First-principles data

Compound; Space group; Case; Method; Average volume per atom [A^3/atom]
NbTe; P63/mmc; -1% biaxial strain in the (11-20) plane; r2SCAN meta-GGA; 23